Simulation summary

C15H6F4INO (P21)
functional: r²SCAN+rVV10
average partial charge on carbon by Bader partitioning: 0.31 e
average partial charge on hydrogen by Bader partitioning: 0.07 e
average partial charge on oxygen by Bader partitioning: -1.18 e
average partial charge on nitrogen by Bader partitioning: -1.33 e
average partial charge on iodine by Bader partitioning: 0.19 e
average partial charge on fluorine by Bader partitioning: -0.68 e

Ag6 Ca1 F12 (P1)
functional: r2SCAN meta-GGA
average partial charge on silver by Bader partitioning: 1.11 e
average partial charge on calcium by Bader partitioning: 1.68 e
average partial charge on fluorine by Bader partitioning: -0.70 e

Au1 C1 Ni3 (Pm-3m)
functional: r2SCAN meta-GGA
average partial charge on nickel by Bader partitioning: 0.49 e
average partial charge on gold by Bader partitioning: -0.45 e
average partial charge on carbon by Bader partitioning: -1.01 e

Ce1 Pm1 S3 (Pnma)
functional: r2SCAN meta-GGA
average partial charge on cerium by Bader partitioning: 1.89 e
average partial charge on promethium by Bader partitioning: 1.95 e
average partial charge on sulfur by Bader partitioning: -1.28 e

B1 Br1 Cl4 La4 (C2/m)
functional: r²SCAN+rVV10
average partial charge on lanthanum by Bader partitioning: 1.55 e
average partial charge on boron by Bader partitioning: -2.18 e
average partial charge on bromine by Bader partitioning: -0.80 e
average partial charge on chlorine by Bader partitioning: -0.80 e

Co4 Zn3 (I4/mmm)
functional: r2SCAN meta-GGA
average partial charge on cobalt by Bader partitioning: -0.04 e
average partial charge on zinc by Bader partitioning: 0.05 e

Zn2FeTaO6 (P21/m)
functional: r²SCAN+U
average partial charge on zinc by Bader partitioning: 1.36 e
average partial charge on iron by Bader partitioning: 1.97 e
average partial charge on tantalum by Bader partitioning: 3.01 e
average partial charge on oxygen by Bader partitioning: -1.28 e

Mn3NiAl4 (P4/mmm)
functional: r2SCAN meta-GGA
average partial charge on manganese by Bader partitioning: -0.53 e
average partial charge on nickel by Bader partitioning: -2.00 e
average partial charge on aluminum by Bader partitioning: 0.90 e

La1 Ni1 Zn11 (C2/m)
functional: r2SCAN meta-GGA
average partial charge on lanthanum by Bader partitioning: 1.37 e
average partial charge on nickel by Bader partitioning: -0.43 e
average partial charge on zinc by Bader partitioning: -0.09 e

Fe2 Ga3 La1 (Cmcm)
functional: r2SCAN meta-GGA
average partial charge on lanthanum by Bader partitioning: 1.41 e
average partial charge on iron by Bader partitioning: -0.10 e
average partial charge on gallium by Bader partitioning: -0.41 e

Cu1 Ga1 Ir2 (Fm-3m)
functional: r2SCAN meta-GGA
average partial charge on iridium by Bader partitioning: -0.61 e
average partial charge on copper by Bader partitioning: 0.36 e
average partial charge on gallium by Bader partitioning: 0.86 e

Ca1 Rh4 Zn8 (I4/mmm)
functional: r2SCAN meta-GGA
average partial charge on calcium by Bader partitioning: 1.40 e
average partial charge on rhodium by Bader partitioning: -0.77 e
average partial charge on zinc by Bader partitioning: 0.21 e

Hf1 Sc5 Zr2 (Pbam)
functional: r2SCAN meta-GGA
average partial charge on scandium by Bader partitioning: 0.94 e
average partial charge on hafnium by Bader partitioning: -1.76 e
average partial charge on zirconium by Bader partitioning: -1.46 e

Cu2 La2 Ni15 (R-3m)
functional: r2SCAN meta-GGA
average partial charge on lanthanum by Bader partitioning: 1.49 e
average partial charge on nickel by Bader partitioning: -0.20 e
average partial charge on copper by Bader partitioning: 0.05 e

Ga1 N1 Ti2 (R3m)
functional: r2SCAN meta-GGA
average partial charge on titanium by Bader partitioning: 1.40 e
average partial charge on gallium by Bader partitioning: -0.92 e
average partial charge on nitrogen by Bader partitioning: -1.89 e

K3 Pt2 S4 (Cmcm)
functional: r²SCAN+rVV10
average partial charge on potassium by Bader partitioning: 0.82 e
average partial charge on platinum by Bader partitioning: 0.17 e
average partial charge on sulfur by Bader partitioning: -0.70 e

Ce1 Na3 S6 Y2 (C2/m)
functional: r2SCAN meta-GGA
average partial charge on sodium by Bader partitioning: 0.87 e
average partial charge on cerium by Bader partitioning: 1.87 e
average partial charge on yttrium by Bader partitioning: 2.04 e
average partial charge on sulfur by Bader partitioning: -1.42 e

Ir3 La6 Te1 (P21/m)
functional: r2SCAN meta-GGA
average partial charge on lanthanum by Bader partitioning: 1.29 e
average partial charge on iridium by Bader partitioning: -2.12 e
average partial charge on tellurium by Bader partitioning: -1.39 e

Ag1 P2 Pd1 Sr2 (P-6m2)
functional: r2SCAN meta-GGA
average partial charge on strontium by Bader partitioning: 1.45 e
average partial charge on palladium by Bader partitioning: -0.54 e
average partial charge on silver by Bader partitioning: -0.22 e
average partial charge on phosphorus by Bader partitioning: -1.07 e

Ag1 Au2 Rh1 Sc4 (R-3m)
functional: r2SCAN meta-GGA
average partial charge on scandium by Bader partitioning: 1.61 e
average partial charge on rhodium by Bader partitioning: -1.79 e
average partial charge on silver by Bader partitioning: -1.05 e
average partial charge on gold by Bader partitioning: -1.80 e

Fe1 Pd1 V2 (P4/mmm)
functional: r2SCAN meta-GGA
average partial charge on vanadium by Bader partitioning: 0.87 e
average partial charge on iron by Bader partitioning: -0.85 e
average partial charge on palladium by Bader partitioning: -0.89 e

Mo1 O6 Y3 (R-3)
functional: r²SCAN+U
average partial charge on yttrium by Bader partitioning: 2.21 e
average partial charge on molybdenum by Bader partitioning: 1.91 e
average partial charge on oxygen by Bader partitioning: -1.43 e

Mg2Ni6C (Fm-3m)
functional: r2SCAN meta-GGA
average partial charge on magnesium by Bader partitioning: 1.59 e
average partial charge on nickel by Bader partitioning: -0.36 e
average partial charge on carbon by Bader partitioning: -1.01 e

Sc2VMoO6 (R3)
functional: r²SCAN+U
average partial charge on scandium by Bader partitioning: 2.09 e
average partial charge on vanadium by Bader partitioning: 1.95 e
average partial charge on molybdenum by Bader partitioning: 1.94 e
average partial charge on oxygen by Bader partitioning: -1.35 e

Al10 Pd2 Sr1 (Cmcm)
functional: r2SCAN meta-GGA
average partial charge on strontium by Bader partitioning: 1.24 e
average partial charge on palladium by Bader partitioning: -2.81 e
average partial charge on aluminum by Bader partitioning: 0.44 e

Y2Al2Ge3 (C2/m)
functional: r2SCAN meta-GGA
average partial charge on yttrium by Bader partitioning: 1.64 e
average partial charge on aluminum by Bader partitioning: 1.61 e
average partial charge on germanium by Bader partitioning: -2.17 e

Fe17 In1 O24 (Imm2)
functional: r²SCAN+U
average partial charge on iron by Bader partitioning: 1.73 e
average partial charge on indium by Bader partitioning: 1.90 e
average partial charge on oxygen by Bader partitioning: -1.31 e

N1 Ta3 Ti3 (Fd-3m)
functional: r2SCAN meta-GGA
average partial charge on titanium by Bader partitioning: 1.20 e
average partial charge on tantalum by Bader partitioning: -0.59 e
average partial charge on nitrogen by Bader partitioning: -1.82 e

Ag1 Ga1 Mg2 (P4/mmm)
functional: r2SCAN meta-GGA
average partial charge on magnesium by Bader partitioning: 1.56 e
average partial charge on silver by Bader partitioning: -1.57 e
average partial charge on gallium by Bader partitioning: -1.55 e

Lu2 O7 Si2 (C2/m)
functional: r2SCAN meta-GGA
average partial charge on lutetium by Bader partitioning: 2.27 e
average partial charge on silicon by Bader partitioning: 3.33 e
average partial charge on oxygen by Bader partitioning: -1.60 e

Pd3 S8 (R-3)
functional: r2SCAN meta-GGA
average partial charge on palladium by Bader partitioning: 0.46 e
average partial charge on sulfur by Bader partitioning: -0.17 e

C38H22Br2N2O6Zn (P-1)
functional: r²SCAN+rVV10
average partial charge on nitrogen by Bader partitioning: -1.34 e
average partial charge on hydrogen by Bader partitioning: 0.08 e
average partial charge on zinc by Bader partitioning: 1.42 e
average partial charge on carbon by Bader partitioning: 0.18 e
average partial charge on oxygen by Bader partitioning: -1.21 e
average partial charge on bromine by Bader partitioning: -0.09 e